Within r²SCAN, the (0001) surface of Zr5C4O [R-3m] (ending in O over Zr) is found to have a work function of 5.5 eV.
Within r²SCAN, the L21 Co$_{2}$TaAl (100) surface (outermost layer TaAl, subsurface 2 Co) is found to have a work function of 4.3 eV.
Within r²SCAN, the Ca$_{5}$Ag$_{4}$Zn (001) surface [P4/mmm, No. 123] (outermost layer Ag, subsurface Ca, Ag, Ca, Ag, Ca and Ag) is found to have a work function of 3.9 eV.
Within r²SCAN, the (110) surface of AlCr2Se4 [Fd-3m] (ending in AlCrSe2 over Se) is found to have a work function of 4.6 eV.
the HoIr$_{2}$ (111) surface [Fd$\bar{3}$m, No. 227] (outermost layer half a layer of Ir, subsurface Ho) was studied in r²SCAN, where its work function equals 3.1 eV.
Within r²SCAN, the Ta$_{3}$Ga$_{2}$ (110) surface [P4/mbm, No. 127] (outermost layer Ta$_{2}$Ga$_{2}$, subsurface Ga) is found to have a work function of 4.6 eV.
the Zr$_{3}$NiO (010) surface [Cmcm, No. 63] (outermost layer Zr, subsurface 2 Zr) was studied in r²SCAN, where its work function equals 4.0 eV.
the purple bronze TlMo$_{6}$O$_{17}$ (10$\bar{1}$1) surface (outermost layer TlO$_{2}$, subsurface Mo) was studied in r²SCAN, where its work function equals 5.2 eV.
the SrAg$_{2}$Sn$_{2}$ (001) surface [I4/mmm, No. 139] (outermost layer half a layer of Sr, subsurface Sn) was studied in r²SCAN, where its work function equals 2.9 eV.
the Fe$_{7}$Co (001) surface [P4/mmm, No. 123] (outermost layer 2 Fe, subsurface 2 Fe and FeCo) was studied in r²SCAN, where its work function equals 3.7 eV.
Within r²SCAN, the Y$_{2}$RuIrGa (011) surface [Imm2, No. 44] (outermost layer Ir, subsurface Y) is found to have a work function of 3.5 eV.
Within r²SCAN, the (111) surface of SrIrP [P213] (ending in half a plane of Sr over Ir) is found to have a work function of 3.5 eV.
Within r²SCAN, the Sc$_{5}$O$_{7}$ (010) surface [C2/m, No. 12] (outermost layer Sc$_{5}$O$_{7}$, subsurface Sc$_{5}$O$_{7}$) is found to have a work function of 3.2 eV.
Within r²SCAN, the SrNi$_{2}$Sn$_{2}$ (001) surface [P4/nmm, No. 129] (outermost layer Sr, subsurface Sn) is found to have a work function of 2.1 eV.
Within r²SCAN, the SrAu$_{2}$ZnSn (001) surface [I$\bar{4}$m2, No. 119] (outermost layer Au, subsurface Sr) is found to have a work function of 4.0 eV.
Within r²SCAN, the TaZn$_{2}$ (10$\bar{1}$0) surface [P6$_{3}$/mmc, No. 194] (outermost layer 2 Zn, subsurface Ta$_{2}$Zn) is found to have a work function of 4.5 eV.
the YCr$_{6}$Ge$_{6}$ (011) surface [Amm2, No. 38] (outermost layer 2 Ge, subsurface Y) was studied in r²SCAN, where its work function equals 3.8 eV.
Within r²SCAN, the (211) surface of PrRu4Sb12 [Im-3] (ending in Sb over PrRu (out of PrRu2) and Sb) is found to have a work function of 4.3 eV.
Within r²SCAN, the Sr$_{5}$Ta$_{5}$O$_{17}$ (100) surface [Pnnm, No. 58] (outermost layer half a layer of O, subsurface Sr$_{5}$Ta$_{5}$O$_{5}$) is found to have a work function of 3.5 eV.
the Ca$_{2}$NiO$_{4}$ (001) surface [I4/mmm, No. 139] (outermost layer O, subsurface Ca) was studied in r²SCAN, where its work function equals 4.6 eV.
Within r²SCAN, the Au$_{2}$ZrAl (111) surface [Fm$\bar{3}$m, No. 225] (outermost layer half a layer of Au, subsurface Al) is found to have a work function of 4.4 eV.
the Mn$_{2}$FeB$_{2}$ (100) surface [P4/mbm, No. 127] (outermost layer half a layer of Fe, subsurface B) was studied in r²SCAN, where its work function equals 4.3 eV.
Within r²SCAN, the (0001) surface of HoAu3Al7 [R-3c] (ending in 3 Al over Au3Al) is found to have a work function of 4.3 eV.
the Nb$_{2}$O$_{3}$ (001) surface [C2/c, No. 15] (outermost layer Nb, subsurface 3 O) was studied in r²SCAN, where its work function equals 4.0 eV.
the Ti$_{7}$MoN$_{8}$ (110) surface [Fm$\bar{3}$m, No. 225] (outermost layer Ti$_{3}$MoN$_{4}$, subsurface Ti$_{4}$N$_{4}$) was studied in r²SCAN, where its work function equals 3.3 eV.
Within r²SCAN, a La2RuRh3P4(100) slab [P-4m2, no. 115] (LaRh2P2 termination above LaRuRhP2) is found to have a work function of 3.9 eV.
Within r²SCAN, the BaIr$_{2}$GaP (103) surface [I4mm, No. 107] (outermost layer Ir, subsurface Ga) is found to have a work function of 3.8 eV.
Within r²SCAN, a MnFe2AuN(001) slab [P4/mmm, no. 123] (Fe2N termination above MnAu) is found to have a work function of 4.0 eV.
Within r²SCAN, the Fe$_{6}$GaSi (101) surface [P4/mmm, No. 123] (outermost layer half a layer of Fe, subsurface GaSi, 2 Fe and 2 Fe) is found to have a work function of 4.2 eV.
Within r²SCAN, the LaCr$_{4}$Al$_{8}$ (100) surface [I4/mmm, No. 139] (outermost layer Al, subsurface Al and 4 Cr) is found to have a work function of 4.5 eV.
Within r²SCAN, the L12 MnZn$_{3}$ (110) surface [Pm$\bar{3}$m, No. 221] (outermost layer half a layer of Zn, subsurface MnZn) is found to have a work function of 4.3 eV.
the C15 Laves phase TaV$_{2}$ (100) surface (outermost layer half a layer of V, subsurface Ta) was studied in r²SCAN, where its work function equals 3.9 eV.